DFT results

We ran r²SCAN on Li2YP2 in I4/mmm and found that its density ρ is 3.33 g/cc, its energy relative to the most stable decomposition products is 210 meV/atom, its E_coh is 3.80 eV per atom and its total DOS at the Fermi energy is 0.41 per eV per atom.
We ran r²SCAN+rVV10 on CsPdSe2 in C2/m and found that its heat of formation is -0.84 eV per atom.
We ran r²SCAN+rVV10 on Ba2Mn2Sb2O in P63/mmc and found that its density ρ is 5.64 g/cc, its energy relative to the most stable decomposition products is -40 meV/atom and its E_coh is 4.23 eV per atom.
When LaNiIrH2 in P-6m2 is calculated with r²SCAN, the magnetic moment is 0.00 Bohr magnetons per atom.
When KNaMo2O7 in P21 is calculated with r²SCAN+rVV10, the density ρ is 4.03 g/cc, the energy relative to the most stable decomposition products is 24 meV/atom and the E_coh is 5.31 eV per atom.
We ran r²SCAN+rVV10 on InSb2S4I in C2/m and found that its computed band-gap energy is 1.04 eV.
We ran PBEsol, harmonic on Re3SnAs6 in I4/mmm (element: Sn) and found that its Sn RMS thermal displacement per Cartesian direction at 298 K from PBEsol is 0.063 Å.
We ran a calculation of effective masses (r²SCAN on HSE06+D3's structure, without spin-orbit coupling) on La2GeI2 in P-3m1 and found that its depth of the highest opposite-spin valence state below the valence band maximum is 0.00 eV.